When the Al_Zn defect in La6ZnBi2 (P-62m, No. 189) (dopant: Al, 16.7%) is calculated with DFT (LDA) (remark: doubtful: the cells may differ in a second way, such as a distortion that only some of them made, so their differences needn't come from the stated change), the density of states N(E) averaged over approximately EF ± 0.4 eV is 1.221 states/eV per atom.
When CaNi2Cu4 (101) (I4/mmm, No. 139) (thickness t = 3.8 Å) is calculated with r2SCAN+rVV10, the calculated E_gap is 0.00 eV.
When K3Cd3OCl8 (P1, No. 1) (middle dopant–dopant configuration) is calculated with DFT-HSE06 (remark: doubtful: it includes the strain energy of another functional's geometry), the E_int of the pair (< 0 for attraction) is 0.068 eV.
We ran HISS on the Zr_Sn defect in Hf2SnSSe5 (P3m1, No. 156) (substitution level 1/4) and found that its calculated largest Eg near the Fermi energy is 0.898 eV and its calculated HOMO-LUMO gap is 0.898 eV.
We ran r2SCAN+rVV10 on a sheet of ZrReS4 (C2/m) (2 layers) and found that its electron affinity is 5.91 eV.
We ran DFT-HSE06 on the Mg_Na defect in elpasolite Rb2NaInF6 (substitution level 1/4) (remark: doubtful) and found that its net μ_spin per cell is 0.000 Bohr magnetons and its maximum site-projected spin moment is 0.000 Bohr magnetons.
When the Te_S defect (site 5 of 9) in Nb2S9 (P-1, No. 2) (dopant: Te, 5.56%) is calculated with RS-DDH, the calculated largest Eg near the Fermi energy is 1.844 eV and the calculated HOMO-LUMO gap is 1.844 eV.
We ran DFT-PBEsol on Sr2MgAu (P4/mmm, No. 123) and found that its density of states N(E) averaged over approximately EF ± 0.2 eV is 0.774 states/eV per atom, its isotropic shear modulus μ (Hill approximation) is 15.85 GPa, its Young's modulus (Voigt–Reuss–Hill average) is 40.18 GPa, its elastic constant C11 is 55.21 GPa, its elastic constant C12 is 18.16 GPa and its elastic constant C13 is 21.67 GPa.